Simulation summary

- SrLiAs in P6₃/mmc: MACE-MPA-0 (machine-learned potential) Hill shear modulus 29.75 GPa, Hill-averaged Young's modulus 71.94 GPa, C11 89.87 GPa, C12 22.05 GPa, C13 23.33 GPa, C33 59.84 GPa
- CdCr2GeO6 in R3: DFT (r2SCAN) Hill shear modulus 94.08 GPa, Hill-averaged Young's modulus 245.6 GPa, C11 357.2 GPa, C12 171.2 GPa, C13 137.1 GPa, C33 299.7 GPa
- Sr₂Ti₂P₂OF₂ in I4/mmm: SevenNet-0 (machine-learned potential) Hill shear modulus 39.59 GPa, Hill-averaged Young's modulus 102.8 GPa, C11 205.3 GPa, C12 63.28 GPa, C13 51.09 GPa, C33 90.11 GPa
- LiO₂I in P4₂/ncm: SevenNet-l3i5+D3(BJ) (machine-learned potential) Hill shear modulus 20.57 GPa, Hill-averaged Young's modulus 54.77 GPa, C11 83.72 GPa, C12 66.47 GPa, C13 34.02 GPa, C33 66.46 GPa
- CuHgTlTe₃ in Cm, at the lattice parameters of CuHgInTe₃: DFT (r2SCAN) Hill shear modulus 16.27 GPa, Hill-averaged Young's modulus 43.79 GPa, Poisson's ratio (Hill) 0.346, polycrystalline longitudinal sound velocity 3.061 km s⁻¹, aggregate shear-wave velocity V_S 1.486 km s⁻¹, Θ_D (elastic) 156.6 K
- CrPtAl in P6₃/mmc: MACE-MPA-0 (machine-learned potential) (remark: not the ground state) Hill shear modulus 59.00 GPa, Hill-averaged Young's modulus 155.4 GPa, C11 301.5 GPa, C12 138.8 GPa, C13 85.58 GPa, C33 152.0 GPa
- KAlTe2 in P42/m: SevenNet-l3i5+D3(BJ) (machine-learned potential) Hill shear modulus 3.28 GPa, Hill-averaged Young's modulus 8.54 GPa, relative total energy (C2/c phase taken as zero) 84.07 meV per atom, Poisson's ratio (Hill) 0.302, polycrystalline longitudinal sound velocity 1.988 km s⁻¹, aggregate shear-wave velocity V_S 1.058 km s⁻¹
- Cs2MnI6 in Fm-3m: DFT-PBEsol Hill shear modulus 5.30 GPa, Hill-averaged Young's modulus 13.83 GPa, C11 15.38 GPa, C12 9.91 GPa, C44 8.24 GPa, highest spin moment of any atom 3.256 μ_B
- TiNbNi₂Cd₂ in P3̄m1: PET-OMat-S (machine-learned potential) Hill shear modulus 45.51 GPa, Hill-averaged Young's modulus 122.7 GPa, C11 204.5 GPa, C12 123.2 GPa, C13 70.65 GPa, C33 271.5 GPa
- Ga₇PAs₄Sb₂ in R3m, at the lattice parameters of In₇PAs₄Sb₂: DFT (r2SCAN) Hill shear modulus 27.78 GPa, Hill-averaged Young's modulus 55.81 GPa, C11 56.43 GPa, C12 2.49 GPa, C13 -2.09 GPa, C33 59.53 GPa
- Ba₃Te₂O₉ in R3̄m: DFT-PBEsol Hill shear modulus 56.63 GPa, Hill-averaged Young's modulus 143.0 GPa, C11 202.5 GPa, C12 62.29 GPa, C13 56.89 GPa
- FeCu₃Ni₃ in I4mm: PET-OMat-S (machine-learned potential) Hill shear modulus 67.77 GPa, Hill-averaged Young's modulus 178.9 GPa, C11 288.7 GPa, C12 67.72 GPa, C13 139.2 GPa, C33 219.4 GPa
- Co₃IrNi₂ in P2/m: PET-OMat-S (machine-learned potential) Hill shear modulus 103.9 GPa, Hill-averaged Young's modulus 262.1 GPa, Poisson's ratio (Hill) 0.262, polycrystalline longitudinal sound velocity 5.263 km s⁻¹, aggregate shear-wave velocity V_S 2.990 km s⁻¹, Θ_D (elastic) 437.3 K
- Al₆N₄PAs in P3m1: SevenNet-0 (machine-learned potential) (remark: doubtful: it relaxed to a cell whose proportions differ from the given one's by over 8%) Hill shear modulus 48.90 GPa, Hill-averaged Young's modulus 129.8 GPa, C11 180.2 GPa, C12 80.62 GPa, C13 94.16 GPa, C33 245.6 GPa
- SrAg₂IrF₈ in P2/m: SevenNet-l3i5 (machine-learned potential) (remark: doubtful: it relaxed to a cell whose proportions differ from the given one's by over 8%) Hill shear modulus 9.19 GPa, Hill-averaged Young's modulus 24.60 GPa, Poisson's ratio (Hill) 0.339, polycrystalline longitudinal sound velocity 2.631 km s⁻¹, aggregate shear-wave velocity V_S 1.298 km s⁻¹, Θ_D (elastic) 170.7 K
- In₅GaSb₆ in P3m1: PET-OMAD-S (machine-learned potential) Hill shear modulus 19.29 GPa, Hill-averaged Young's modulus 50.16 GPa, C11 67.23 GPa, C12 31.00 GPa, C13 24.06 GPa, C33 84.75 GPa
- Ti₃GeO in Cmcm: SevenNet-l3i5 (machine-learned potential) Hill shear modulus 66.36 GPa, Hill-averaged Young's modulus 176.0 GPa, Poisson's ratio (Hill) 0.326, polycrystalline longitudinal sound velocity 6.663 km s⁻¹, aggregate shear-wave velocity V_S 3.384 km s⁻¹, Θ_D (elastic) 476.5 K
- ZnSiO₃ in R3̄c: MACE-MPA-0 (machine-learned potential) Hill shear modulus 130.2 GPa, Hill-averaged Young's modulus 328.7 GPa, C11 451.7 GPa, C12 185.3 GPa, C13 96.96 GPa, C33 419.4 GPa
- AuCuBr₆ in P3: PET-OMAD-S (machine-learned potential) Hill shear modulus 8.63 GPa, Hill-averaged Young's modulus 22.98 GPa, maximum phonon frequency at Γ (simulation cell) 205.3 cm-1, relative energy vs. R3̄ ordering 7.892 meV per atom, Poisson's ratio (Hill) 0.332, polycrystalline longitudinal sound velocity 2.412 km s⁻¹
- Co₅PdNi₂ in R3m: SevenNet-l3i5 (machine-learned potential) Hill shear modulus 70.76 GPa, Hill-averaged Young's modulus 187.0 GPa, C11 320.0 GPa, C12 141.2 GPa, C13 86.50 GPa, C33 310.8 GPa
- MoNi₄Pd₂Zn in P4̄m2: MACE-MPA-0 (machine-learned potential) Hill shear modulus 78.33 GPa, Hill-averaged Young's modulus 204.8 GPa, C11 261.2 GPa, C12 153.2 GPa, C13 136.7 GPa, C33 227.3 GPa
- CaAuBi in P6₃/mmc: SevenNet-0 (machine-learned potential) Hill shear modulus 9.45 GPa, Hill-averaged Young's modulus 26.57 GPa, C11 81.57 GPa, C12 70.27 GPa, C13 29.01 GPa, C33 47.80 GPa
- VNiGe in P6̄2m: SevenNet-l3i5 (machine-learned potential) Hill shear modulus 49.23 GPa, Hill-averaged Young's modulus 135.1 GPa, relative total energy (Pnma phase taken as zero) 12.79 meV per atom, Poisson's ratio (Hill) 0.372, polycrystalline longitudinal sound velocity 5.613 km s⁻¹, aggregate shear-wave velocity V_S 2.533 km s⁻¹
- Ti₃VCN in Amm2: MACE-MPA-0 (machine-learned potential) Hill shear modulus 96.69 GPa, Hill-averaged Young's modulus 250.8 GPa, Poisson's ratio (Hill) 0.297, polycrystalline longitudinal sound velocity 8.179 km s⁻¹, aggregate shear-wave velocity V_S 4.394 km s⁻¹, Θ_D (elastic) 634.7 K
- MnFe₄PdCo₂ in Pmmm: MACE-MPA-0 (machine-learned potential) Hill shear modulus 63.32 GPa, Hill-averaged Young's modulus 168.2 GPa, Poisson's ratio (Hill) 0.328, polycrystalline longitudinal sound velocity 5.418 km s⁻¹, aggregate shear-wave velocity V_S 2.739 km s⁻¹, Θ_D (elastic) 395.4 K
- ordered Sc₃Zr₀.₅Ti₀.₅O in Cm, at the lattice parameters of Sc₆HfZrO₂: MACE-MPA-0 (machine-learned potential) Hill shear modulus 46.23 GPa, Hill-averaged Young's modulus 117.1 GPa, Poisson's ratio (Hill) 0.266, polycrystalline longitudinal sound velocity 6.149 km s⁻¹, aggregate shear-wave velocity V_S 3.471 km s⁻¹, Θ_D (elastic) 430.2 K
- SmMnGe in P4/nmm: PET-OMat-S (machine-learned potential) Hill shear modulus 42.13 GPa, Hill-averaged Young's modulus 106.3 GPa, C11 122.8 GPa, C12 52.97 GPa, C13 53.11 GPa, C33 106.0 GPa
- Y₃Ni₄Sn₄ in Immm: MACE-MPA-0 (machine-learned potential) Hill shear modulus 39.50 GPa, Hill-averaged Young's modulus 104.3 GPa, Poisson's ratio (Hill) 0.320, polycrystalline longitudinal sound velocity 4.512 km s⁻¹, aggregate shear-wave velocity V_S 2.321 km s⁻¹, Θ_D (elastic) 284.6 K
- NiWAs₂ in P6₃/mmc, at the lattice parameters of NiWP₂: PET-OMat-S (machine-learned potential) Hill shear modulus 100.0 GPa, Hill-averaged Young's modulus 269.7 GPa, C11 376.9 GPa, C12 235.2 GPa, C13 262.7 GPa, C33 403.1 GPa
- V₇Cu in I4/mmm: PET-OMat-S (machine-learned potential) Hill shear modulus 32.51 GPa, Hill-averaged Young's modulus 91.59 GPa, C11 221.8 GPa, C12 150.2 GPa, C13 135.1 GPa, C33 220.5 GPa
- BiSbTe in Pnma, at the lattice parameters of BiAsTe: PET-MAD-S 1.6 (machine-learned potential) Hill shear modulus 16.36 GPa, Hill-averaged Young's modulus 42.83 GPa, Poisson's ratio (Hill) 0.309, polycrystalline longitudinal sound velocity 2.711 km s⁻¹, aggregate shear-wave velocity V_S 1.426 km s⁻¹, Θ_D (elastic) 150.3 K
- Ca₃Sn₂O₇ in I4/mmm: PET-MAD-S 1.6 (machine-learned potential) Hill shear modulus 82.14 GPa, Hill-averaged Young's modulus 207.2 GPa, C11 287.1 GPa, C12 60.12 GPa, C13 83.74 GPa, C33 274.9 GPa